crystal & symmetry & case & method & remark & result \\
\hline
Si$_3$C$_2$Sn & P3m1 & - & DFT (PBEsol) & - & density of states within about 0.2 eV of the Fermi level 0.096 states/eV per atom \\
Pt$_8$SiGe$_3$ & P-6m2 & - & DFT (PBEsol) & - & density of states within about 0.4 eV of the Fermi level 0.469 states/eV per atom \\
FeSi-type CoGe & - & - & DFT-LDA & - & volume 11.6 Å³/atom \\
Sb2S3 & - & sheet, +1.6% biaxial strain in its plane & DFT (PBE) & - & mean distance to the nearest neighbour 2.518 Å; height between the outermost atoms 6.522 Å; shortest distance from Sb to its first shell of neighbours 2.491 Å; longest distance from Sb to its first shell of neighbours 2.808 Å \\
CdZnSeTe & Pmm2 & +1% strain applied along the [010] axis & DFT (PBEsol) & - & mean electron mass 0.06 m_e \\
Ge$_2$As$_2$Te$_5$ & P-3m1 & biaxially strained by +2.4% in the (0001) plane & rev-vdW-DF2 & doubtful: the gap is so narrow that the bands may be crossed or inverted & calculated band gap 0.04 eV \\
VHfSe$_4$ & Pc & biaxially strained by +0.75% in the (001) plane & DFT-LDA & - & density of states within about 0.4 eV of the Fermi level 0.452 states/eV per atom; spin polarisation near the Fermi level 69.70 %; largest spin moment on one atom 1.390 μB \\
Mg$_3$CO & Cmme & 16 GPa & DFT (PBE) & - & volume 12.1 Å³/atom \\
MgI$_2$ & - & freestanding sheet, -0.8% in-plane uniaxial strain perpendicular to the shortest lattice vector & vdW-DF-cx & without LO-TO splitting & top optical phonon 305 cm-1 \\
GaInN$_2$ & R-3m & 16 GPa & r2SCAN+D3(BJ) & without LO-TO splitting & top optical phonon 662 cm-1 \\
beta-HgCu$_2$I$_4$ & I-42m & - & DFT-LDA & - & hole mass (harmonic mean over directions) 0.391 m_e \\
Al$_4$Se$_3$S & P3m1 & - & DFT-LDA & - & hole mass (harmonic mean over directions) 0.418 m_e \\
InSbO$_2$Se$_2$ & Cmmm & - & DFT (PBE) & - & density of states within about 0.2 eV of the Fermi level 0.370 states/eV per atom \\
TiVMn & Imma & on the lattice of ZrVMn & r2SCAN meta-GGA & - & density of states within about 0.2 eV of the Fermi level 0.595 states/eV per atom \\
Mo$_4$V & Fmmm & -4.5% strain applied along the [100] axis & vdW-DF-cx & - & density of states within about 0.2 eV of the Fermi level 0.601 states/eV per atom \\
InAlCdTe$_4$ & I-4 & 2 GPa & DFT (PBEsol) & - & volume 31.0 Å³/atom \\